First-principles data

HSEsol gives Al2NP [R3m, rhombohedral] ((0001) plane strained biaxially by -4.5%, remaining dimensions unchanged) a strain-induced change in total energy of 58.02 meV atom⁻¹ and an average in-plane normal stress (+ tensile, − compressive) of -16.08 GPa.
r²SCAN+D3(BJ)-ATM gives Ga4N3As [P3m1] (-1.5% biaxial strain in the (10-10) plane) (remark: doubtful) a strain-induced change in total energy of 4.875 meV atom⁻¹.
PBEsol gives beta-elemental tin (-3.6% [100] uniaxial strain, lateral dimensions fixed) (remark: doubtful) a strain-induced change in total energy of 7.121 meV atom⁻¹.
r²SCAN+rVV10 gives SnBi2Se2Te2 [R3m, rhombohedral] (-0.8% biaxial strain parallel to (0001)) a strain-induced change in total energy of 0.919 meV atom⁻¹ and an average in-plane normal stress (+ tensile, − compressive) of -0.592 GPa.
r2SCAN predicts that KRb3Cl4F4 [Amm2] (+1.8% shear strain between [001] and [100]) has a strain-induced change in total energy of 0.097 meV atom⁻¹ and a shear stress σ_s of 0.072 GPa.
WC predicts that scandium oxysulphide [P-3m1, trigonal] (+3% biaxial strain parallel to (0001)) has a strain-induced change in total energy of 18.69 meV atom⁻¹ and an average in-plane normal stress (+ tensile, − compressive) of 7.154 GPa.
PBEsol predicts that CuHg2GaTe3S [Cm] (+3.6% biaxial strain in the (001) plane) has a strain-induced change in total energy of 11.00 meV atom⁻¹ and an average in-plane normal stress (+ tensile, − compressive) of 1.684 GPa.
PBEsol gives B2PAs [Pmc2_1, orthorhombic] (+1.2% biaxial strain parallel to (001)) a strain-induced change in total energy of 4.678 meV atom⁻¹ and an average in-plane normal stress (+ tensile, − compressive) of 4.878 GPa.